Calculated properties

At the r2SCAN level, Pd3Ag3Au2 [Immm] shows a ħω_p (intraband, unscreened) of 5.64 eV, a smallest eigenvalue of the unscreened plasma frequency tensor of 5.19 eV, a −ε1/ε2 at 633 nm of 0.51, a total solar absorptance of an opaque surface of 35 %, a daylight transmittance of a 10 nm film of 31 % and a hyperbolic bandwidth of 0.00 eV. At the r2SCAN level, Zn11InGa [C2/m, monoclinic] shows a ħω_p (intraband, unscreened) of 7.41 eV, a smallest eigenvalue of the unscreened plasma frequency tensor of 6.44 eV, a first (lowest) plasmon energy of 11.75 eV, a −ε1/ε2 at 633 nm of 1.4, a total solar absorptance of an opaque surface of 14 % and a daylight transmittance of a 10 nm film of 11 %. According to r2SCAN, Sr2LaAg2 [P4/mbm, tetragonal] has a ħω_p (intraband, unscreened) of 2.55 eV, a smallest eigenvalue of the unscreened plasma frequency tensor of 2.36 eV, a first (lowest) plasmon energy of 4.22 eV, an above-plasmon transparency window width of 0.00 eV, a −ε1/ε2 at 633 nm of 0.44 and a total solar absorptance of an opaque surface of 39 %. According to r2SCAN, Ca3Pt3Ge [C2/m, monoclinic] has a ħω_p (intraband, unscreened) of 3.30 eV, a smallest eigenvalue of the unscreened plasma frequency tensor of 2.23 eV, a first (lowest) plasmon energy of 10.63 eV, a −ε1/ε2 at 633 nm of 0.17, a total solar absorptance of an opaque surface of 45 % and a daylight transmittance of a 10 nm film of 36 %. At the r2SCAN level, Sr2NiRh3Sb4 [P-4m2, tetragonal] shows a ħω_p (intraband, unscreened) of 4.19 eV, a smallest eigenvalue of the unscreened plasma frequency tensor of 2.77 eV, a first (lowest) plasmon energy of 14.53 eV, a −ε1/ε2 at 633 nm of 0.34, a total solar absorptance of an opaque surface of 42 % and a daylight transmittance of a 10 nm film of 44 %. At the r2SCAN+rVV10 level, Ba4Bi3 [I-43d, cubic] shows a ħω_p (intraband, unscreened) of 1.50 eV, a first (lowest) plasmon energy of 9.20 eV, a total solar absorptance of an opaque surface of 69 %, a daylight transmittance of a 10 nm film of 42 % and a ⟨ε2^inter⟩ (800–2500 nm) of 6.7. At the r2SCAN level, YMg7 [I4/mmm, tetragonal] shows a ħω_p (intraband, unscreened) of 5.36 eV, a smallest eigenvalue of the unscreened plasma frequency tensor of 4.14 eV, a first (lowest) plasmon energy of 11.08 eV, a −ε1/ε2 at 633 nm of 0.94, a total solar absorptance of an opaque surface of 25 % and a daylight transmittance of a 10 nm film of 21 %. According to r2SCAN, Mo3RuBe8 [P3m1] has a ħω_p (intraband, unscreened) of 3.76 eV, a smallest eigenvalue of the unscreened plasma frequency tensor of 3.68 eV, a first (lowest) plasmon energy of 21.30 eV, a total solar absorptance of an opaque surface of 39 %, a daylight transmittance of a 10 nm film of 16 % and a hyperbolic bandwidth of 0.00 eV. According to r2SCAN, VCrCoGa [F-43m] has a ħω_p (intraband, unscreened) of 2.84 eV, a first (lowest) plasmon energy of 16.59 eV, a total solar absorptance of an opaque surface of 47 %, a daylight transmittance of a 10 nm film of 13 % and a ⟨ε2^inter⟩ (800–2500 nm) of 20. At the r2SCAN level, Y6C2AsS3 [C2/m, monoclinic] shows a ħω_p (intraband, unscreened) of 3.22 eV, a smallest eigenvalue of the unscreened plasma frequency tensor of 2.89 eV, a first (lowest) plasmon energy of 1.09 eV, an above-plasmon transparency window width of 0.27 eV, a total solar absorptance of an opaque surface of 68 % and a daylight transmittance of a 10 nm film of 53 %. According to r2SCAN, NaAgF5 [C2/c] has a ħω_p (intraband, unscreened) of 2.77 eV, a smallest eigenvalue of the unscreened plasma frequency tensor of 0.08 eV, a first (lowest) plasmon energy of 3.75 eV, an onset of interband transitions of 17.79 eV, an above-plasmon transparency window width of 14.04 eV and a total solar absorptance of an opaque surface of 62 %. According to r2SCAN, MgZrIn [Amm2, orthorhombic] has a ħω_p (intraband, unscreened) of 3.57 eV, a smallest eigenvalue of the unscreened plasma frequency tensor of 2.90 eV, a first (lowest) plasmon energy of 13.50 eV, a total solar absorptance of an opaque surface of 46 %, a daylight transmittance of a 10 nm film of 26 % and a hyperbolic bandwidth of 0.00 eV. According to r2SCAN, HfNiRhIr [Pmmm, orthorhombic] has a ħω_p (intraband, unscreened) of 5.09 eV, a smallest eigenvalue of the unscreened plasma frequency tensor of 4.54 eV, a first (lowest) plasmon energy of 23.10 eV, a total solar absorptance of an opaque surface of 41 %, a daylight transmittance of a 10 nm film of 20 % and a hyperbolic bandwidth of 0.00 eV. According to r2SCAN, LaGaAl [C2/m, monoclinic] has a ħω_p (intraband, unscreened) of 2.76 eV, a smallest eigenvalue of the unscreened plasma frequency tensor of 2.49 eV, a first (lowest) plasmon energy of 12.94 eV, a total solar absorptance of an opaque surface of 42 %, a daylight transmittance of a 10 nm film of 19 % and a hyperbolic bandwidth of 0.00 eV. According to r2SCAN, SrPdZnGe2 [I-4m2] has a ħω_p (intraband, unscreened) of 5.18 eV, a smallest eigenvalue of the unscreened plasma frequency tensor of 4.90 eV, a first (lowest) plasmon energy of 13.64 eV, a total solar absorptance of an opaque surface of 46 %, a daylight transmittance of a 10 nm film of 35 % and a hyperbolic bandwidth of 0.00 eV. According to r2SCAN, Y2AuAl [P4/mmm, tetragonal] has a ħω_p (intraband, unscreened) of 4.46 eV, a first (lowest) plasmon energy of 12.37 eV, a −ε1/ε2 at 633 nm of 0.02, a total solar absorptance of an opaque surface of 45 %, a daylight transmittance of a 10 nm film of 28 % and a hyperbolic bandwidth of 0.00 eV.